Compound & System & Method & Remark & Result \\
\hline
bare Mo(110) & ordered monolayer of the alkyne C14H26 (R-C≡CH → RCC* + ½ H2, R = dodecyl) & optB88-vdW on rev-vdW-DF2 geometries & this kind of calculation missed its lab check & optimal packing density among 3.58, 4.09 and 4.77 (lowest energy per molecule) 3.58 molecules/nm² \\
clean Ru(0001) & ordered monolayer of the phosphonic acid C2H7O3P (R-PO(OH)2 → RPO3H* + ½ H2, R = ethyl) & BEEF-vdW on rev-vdW-DF2 geometries & this kind of calculation missed its lab check & optimal packing density among 3.17, 3.97 and 4.54 (lowest energy per molecule) 3.97 molecules/nm² \\
adsorbate-free monoclinic HfO$_2$(001) surface & ordered monolayer of the thiol C10H5F17S (R-SH → RS* + H*, R = 1H,1H,2H,2H-perfluorodecyl, H* on a surface anion) & optB88-vdW on rev-vdW-DF2 geometries & this kind of calculation missed its lab check & optimal packing density among 1.9, 2.53 and 3.79 (lowest energy per molecule) 1.90 molecules/nm² \\
clean Cu(100) & ordered monolayer of the carboxylic acid C19H38O2 (R-COOH → RCOO* + ½ H2, R = octadecyl) & BEEF-vdW on rev-vdW-DF2 geometries & this kind of calculation missed its lab check & optimal packing density among 3.94, 4.51 and 5.26 (lowest energy per molecule) 4.51 molecules/nm² \\
clean W(110) & ordered monolayer of the amine C18H39N (R-NH2 → RNH2*, R = octadecyl) & optB88-vdW on rev-vdW-DF2 geometries & this kind of calculation missed its lab check & optimal packing density among 3.54, 4.04 and 4.72 (lowest energy per molecule) 3.54 molecules/nm² \\
pristine (111) face of Cu$_2$O & ordered monolayer of the carboxylic acid C7H6O2 (R-COOH → RCOO* + H*, R = phenyl, H* on a surface anion) & rev-vdW-DF2 & this kind of calculation missed its lab check; a non-stoichiometric surface may be more stable; at one density or more, not every molecule is bonded to the surface; at one density or more, protons moved, so the layer isn't quite the equation's product; at one density or more, includes a rearrangement of the surface & packing density with the lower energy per molecule (3.23 vs. 4.84) 3.23 molecules/nm² \\
adsorbate-free monoclinic WO$_3$(001) surface & ordered monolayer of the thiol C4H10S (R-SH → RS* + H*, R = butyl, H* on a surface anion) & optB88-vdW on rev-vdW-DF2 geometries & this kind of calculation missed its lab check; at one density or more, protons moved, so the layer isn't quite the equation's product & packing density with the lower energy per molecule (1.84 vs. 3.69) 3.69 molecules/nm² \\
hydroxylated (0001) surface of α-Al$_2$O$_3$ with a bridging OH coverage of 15.3 per nm² & ordered monolayer of the silanetriol C12H12O3Si (O-H* + R-Si(OH)3 → O-Si(OH)2R* + H2O, R = biphenyl-4-yl) & optB88-vdW on rev-vdW-DF2 geometries & this kind of calculation missed its lab check; the silanes aren't cross-linked & packing density with the lower energy per molecule (3.41 vs. 5.11) 3.41 molecules/nm² \\
bare anatase TiO2(101) & ordered monolayer of the phosphonic acid C2H7O3P (R-PO(OH)2 → RPO3H* + H*, R = ethyl, H* on a surface anion) & r2SCAN+rVV10 on rev-vdW-DF2 geometries & this kind of calculation missed its lab check; at one density or more, protons moved, so the layer isn't quite the equation's product & optimal packing density among 2.58, 3.45 and 5.17 (lowest energy per molecule) 2.58 molecules/nm² \\